Simulation summary

AsLiSr in Pnma, no. 62, (210) surface
functional: r2SCAN+rVV10
valence band maximum below the vacuum level: 3.89 eV

AgLaO7Ta2 in P4122, no. 91, (100) surface
functional: r2SCAN
valence band maximum below the vacuum level: 4.58 eV

BiP7 in P213, no. 198, (100) surface
functional: r2SCAN
valence band maximum below the vacuum level: 5.50 eV

Bi2Se2S in Pnma, (100) surface
functional: r2SCAN+rVV10
valence band maximum below the vacuum level: 5.57 eV

diopside (CaMgO6Si2), (110) surface
functional: r2SCAN+rVV10
valence band maximum below the vacuum level: 7.36 eV

BaLa2O4 in R-3m, (01-15) surface
functional: r2SCAN+rVV10
valence band maximum below the vacuum level: 4.43 eV

Y3SiN4H in I4/mcm, (101) surface
functional: r2SCAN
valence band maximum below the vacuum level: 4.67 eV

LiCdAlP2 in I212121, (102) surface
functional: r2SCAN
valence band maximum below the vacuum level: 5.06 eV

LiO2Y in R-3m, no. 166, (0001) surface
functional: r2SCAN
valence band maximum below the vacuum level: 4.82 eV

GaIn2N3 in Cmc21, no. 36, (010) surface
functional: r2SCAN
valence band maximum below the vacuum level: 5.41 eV

BiNiO(AsO4) in P-1, (100) surface
functional: r2SCAN
valence band maximum below the vacuum level: 5.41 eV

ordered CsGa0.5Al0.5Se2 in C2/c, no. 15, (001) surface
functional: r2SCAN
valence band maximum below the vacuum level: 4.81 eV

t-Te, (10-10) surface
functional: r2SCAN+rVV10
valence band maximum below the vacuum level: 4.93 eV
experimental value: Te (P3121): ionisation energy 4.9 eV (sum of gap and electron affinity)

Fe2Ga5N7 in Imm2, no. 44, (010) surface
functional: r2SCAN
valence band maximum below the vacuum level: 5.51 eV

HfTa2N5 in Cmcm, (023) surface
functional: r2SCAN
valence band maximum below the vacuum level: 5.27 eV

La2O7Sn2 pyrochlore, (110) surface
functional: r2SCAN
valence band maximum below the vacuum level: 4.77 eV